When a C atom (in C5H7O2; bonded to O and 2 C; one of 2 alike) of reacted acetylacetone (enol) (split into C5H7O2 (on Hf) and H (on N)) on aminated monoclinic HfO2(001), with 3.8 bridging NH2 and 3.8 bridging OH per nm² (coverage 0.95 per nm²) is calculated with r2SCAN ΔSCF on r2SCAN+rVV10 geometries (remark: its lab check passed, but had no case like this; the surface is metastable, as it has a lower form; other products may be lower; less sure, as electrons probably drifted into a level that the hole pulls down), the C 1s binding energy (referenced to the vacuum level of the adsorbate-free surface, calibrated to one measured line) is 291.88 eV. When tin diffusing interstitially in β-Si3N4 (path: the lowest for long-range travel along one line, charge +2) is calculated with hybrid DFT (HSE06) (remark: not checked against measurements), the migration barrier Em is 0.09 eV, the pressure derivative of the migration barrier, dE_m/dP is 0.2 Å3, the ∂Em/∂ε_biax in the (001) plane, tensile strain positive is -12 meV/% and the change in migration barrier per unit tensile strain, uniaxial stress along [100] is -3 meV/%. We ran ωB97M-V/SMD//B3LYP-D4 on water attack on SiH2(OSiH3)–OSiH3 (molecular model of hydridosilsesquioxane) in the aqueous phase with cleavage of the Si–O bond (3 further explicit waters, in pure water, associative path) (remark: this method missed its lab check; the vibrations don't confirm a saddle) and found that its electronic energy ΔE of the first TS (formation of the silicon-oxygen bond) with the isolated reactants as zero is 2.0 kJ mol⁻¹. When In-doped polar orthorhombic HfO2 (Pca2₁) with In on 12.5% of cation sites and charge-compensating vacancies on 3.12% of O sites (stress-free, one quasi-random Hf28In4O62 cell, uniform polarization reversal with the polar and spacer layers swapping roles) is calculated with DFT (LDA) (remark: not checked against measurements), the polarization switching barrier is 64.5 meV per formula unit, the end-point energy difference of the switching path (final minus initial) at fixed dopant arrangement is 26.8 meV per formula unit and the spontaneous polarization Ps (half the switched charge along c) is 47.2 μC/cm². When layered hexagonal phase of GaN containing zinc at 8.33% and niobium at 4.17% of the cation sites, constrained to stay flat (stress-free, one quasi-random Ga42Zn4Nb2N48 cell) is calculated with DFT (PBEsol) (remark: not checked against measurements), the unit-cell parameter a is 3.319 Å and the cell parameter c is 4.747 Å. When a step running parallel to [010] on Al-terminated (100) terraces of RuAl in Pm-3m (unreconstructed, one layer high, from the vicinal (501) surface with terraces 14.9 Å wide, lowest-energy edge termination in PBEsol at midway chemical potentials, whose least coordinated atom is Al with 6 neighbours, with 0.5 more Al atoms per period than the crystal and its terraces would have) is calculated with LDA on rescaled PBEsol geometries (remark: such dipoles came out smaller than the few measured ones), the step dipole moment per repeat unit (positive when it reduces the work function) is -0.459 D. We ran r2SCAN+rVV10 on the reaction SiH2* → SiH* + H* (decomposition of an adsorbed fragment; the group's H moves to a surface Si atom that is bonded to its site) bridging neighbouring atoms of two dimers in one row (Si and Si) on otherwise clean silicon (001)-2×1 surface with one phosphorus atom just beneath the site (2.36 nm² cell) (remark: this method missed its lab check on barriers) and found that its forward activation energy is 0.93 eV and its reverse reaction barrier is 0.85 eV. We ran a collision-limit estimate on CCSD(T)//PBE0-D3(BJ) on the gas-phase reaction Se(iPr)Cl → SeCl + iPr (remark: not checked against measurements) and found that its upper-bound log10 k(p→∞) at 200 °C, with k in s⁻¹ is -9.4, its upper-bound log10 k(p→∞) at 300 °C, with k in s⁻¹ is -4.4 and its upper-bound log10 k(p→∞) at 400 °C, with k in s⁻¹ is -1.0. When a Cl atom (in Cl4Nb; bonded to Nb) of reacted NbCl5 (split into Cl4Nb (on Rh) and Cl (on Rh)) on bare Rh(111) (coverage 1.01 per nm²) is calculated with PBEsol ΔSCF on r2SCAN+rVV10 geometries (remark: not checked against measurements; other products may be lower), the Cl 2p3/2 binding energy shift relative to the average over inequivalent Cl atoms bonded to Nb in gas-phase NbCl5, with the adsorbate-free surface's work function added is -2.49 eV. We ran DFT (r2SCAN) on niobium at the silicon position (Nb_Si) in alpha-quartz SiO2 in P3221 (net spin 1 μB at charge 0 and 2 μB at charge -1) (remark: from an extrapolated curve; such barriers missed their lab check, and real ones can be far lower) and found that its classical electron-capture energy barrier from the crossing of the configuration-coordinate curves, initial charge 0 is 0.06 eV and its Marcus barrier height for electron trapping at the defect with charge 0 is 0.06 eV. When Mg4Rh7P6 in Im-3m (r2SCAN structure) is calculated with r2SCAN + Boltzmann transport with a constant mean free path (remark: not checked against measurements), the transverse orbital magnetoresistance Δρ/ρ at Bλ = 100 T nm (averaged over three axes) is 1.2 %, the transverse orbital magnetoresistance Δρ/ρ at Bλ = 1000 T nm (averaged over three axes) is 25 %, the three-axis-averaged longitudinal orbital magnetoresistance at Bλ = 100 T·nm is 0.54 % and the three-axis-averaged longitudinal orbital magnetoresistance at Bλ = 1000 T·nm is 11 %. We ran DD-PBE0 on HSE06 geometries on a germanium–vacancy defect pair (Ge_Al–V_O) in alpha-Al2O3 (charge -2, spin 1/2, about C1 symmetry, nucleus: Al with 5 O at 1.78 to 2.19 Å, 2.36 Å from the atom with the most spin) (remark: the isotropic part lacks core polarization) and found that its ²⁷Al isotropic hyperfine coupling constant is 98.5 MHz and its ²⁷Al anisotropic hyperfine constant b (A∥ = a + 2b) is 5.93 MHz. We ran LC-ωPBE-D3(BJ)/SMD//B3LYP-D4 on OH⁻-mediated Si–N bond breaking in the Si(NH2)3-N(SiH3)2 cluster model of silicon nitride in water (3 further explicit waters, etchant at 1 mol/L, associative path) (remark: this method missed its lab check; ωB97M-V's Si-N barriers are far below those from measured etch rates) and found that its largest free energy barrier at 25 °C measured from the reactants or any preceding minimum is 67.1 kJ mol⁻¹ and its log10 of the Eyring rate constant per bond (s⁻¹) at 25 °C and 1 M etchant is 1.0. We ran hybrid DFT (HSE06) on YAu3 in Pmmn (r2SCAN structure, axes a < c < b) and found that its specific Sharvin conductance, (001) plane is 0.375 ×10¹⁵ S/m², its specific Sharvin conductance, (100) plane is 0.483 ×10¹⁵ S/m², its specific Sharvin conductance, (010) plane is 0.523 ×10¹⁵ S/m², its specific Sharvin conductance, (110) plane is 0.491 ×10¹⁵ S/m², its specific Sharvin conductance, (101) plane is 0.458 ×10¹⁵ S/m² and its specific Sharvin conductance, (011) plane is 0.468 ×10¹⁵ S/m². We ran r2SCAN+rVV10//rev-vdW-DF2 on cleavage of hydrogen from surface-bound CH3CCH, with CH3CC and H both staying adsorbed, on Mo5Si3(110) terminated by silicon (remark: the same calculation in rev-vdW-DF2 missed its lab check) and found that its activation energy from the adsorbed reactant is 1.61 eV and its saddle-point energy with respect to the gaseous reactant is -1.26 eV. We ran LAK on r2SCAN geometries on an In atom (bonded to 6 O; 3.58 Å from the defect) at interstitial H (charge +1; as a hydroxyl; nearest metals In at 2.6 Å, In at 2.6 Å, In at 2.9 Å, In at 3.2 Å and Ga at 3.4 Å) in amorphous In-Ga oxide (In:Ga = 2:1) (remark: such values missed their lab check, which had only other elements; a learned potential made the glass) and found that its C_Q(¹¹⁵In) is -314 MHz. When gaseous AuBr3 (name: gold tribromide) is calculated with ωB97M-V//ωB97X-D3(BJ) (remark: not checked against measurements), the adiabatic ionization energy (rearranged cation) is 8.94 eV, the EA_v is 4.18 eV, the adiabatic electron affinity is 4.52 eV and the anion VDE is 4.78 eV. Experiment gives V2O3 (R-3c) a formation enthalpy of -2.5264 eV/atom (hexagonal, 298 K). We ran optB88-vdW//rev-vdW-DF2 on rhombohedral V2O3 (remark: not checked against measurements; open d shells are described poorly without a U) and found that its E_form is -2.54 eV/atom. When a germanium–oxygen defect pair (Ge_Zr–O_i) in monoclinic ZrO2 (charge -2, on the O site with 3 Zr at 2.05 to 2.16 Å) is calculated with DFT (r2SCAN) (remark: such values missed their lab check), the initial-state O 1s core-level binding energy shift relative to the pristine crystal for an atom 1.3 Å from the defect center is -1.14 eV, the initial-state O 1s core-level binding energy shift relative to the pristine crystal for an atom 1.6 Å from the defect center is -1.14 eV, the initial-state O 1s core-level binding energy shift relative to the pristine crystal for an atom 2.0 Å from the defect center is 0.28 eV, the initial-state O 1s core-level binding energy shift relative to the pristine crystal for an atom 2.1 Å from the defect center is 0.33 eV, the initial-state O 1s core-level binding energy shift relative to the pristine crystal for an atom 2.7 Å from the defect center is 0.16 eV and the initial-state O 1s core-level binding energy shift relative to the pristine crystal for an atom 2.9 Å from the defect center is -0.61 eV. When rutile TiO2 ((100) film at +1% biaxial strain, space group Pnn2) is calculated with DFT (PBEsol) (remark: not checked against measurements), the strain energy relative to the unstrained cell is 6.2 meV per formula unit and the mean in-plane stress (positive for tension) is 2.9 GPa. We ran RPBE//rev-vdW-DF2 on the reaction Al(CH3CH(CH2)CH3)(EtCp)* → Al(CH3CH(CH2)CH3)* + (EtCp)* on Al/Ni-terminated NiAl(110) and found that its activation energy from the adsorbed reactant is 0.66 eV. When the gas-phase reaction BMe2(NEtMe) → BMe2(NHMe) + C2H4 is calculated with ωB97M(2)//PBE0-D3(BJ) (remark: not checked against measurements), the enthalpy of reaction at 298 K is 76.3 kJ mol⁻¹. When a Zn atom (neighbours O at 1.95, 1.95, 1.98 and 2.10 Å; nearest metal Ga at 2.98 Å) in non-crystalline In–Ga–Zn oxide with [In]:[Ga]:[Zn] = 3:1:2 (defect-free, quenched sample 3) is calculated with DFT (r2SCAN) (remark: not checked against measurements; a learned potential made the glass), the Zn 1s binding energy shift without final-state effects, relative to the Zn average in the defect-free film is -0.03 eV. When the reaction TiF2* → TiF* + F* on Al-terminated Al3Ti(110) is calculated with r2SCAN+rVV10//rev-vdW-DF2 (remark: the same calculation in rev-vdW-DF2 missed its lab check), the activation energy from the adsorbed reactant is 0.98 eV.